formula; symmetry; method; remark; energy of mixing from BaZrO3 and CaZrO3 in the I4/mcm structure [meV/atom]
BaCa3Zr4O12; No. 111; SevenNet-l3i5+D3(BJ) (machine-learned potential); doubtful: the cell and its end members may not have kept one structure; 11.96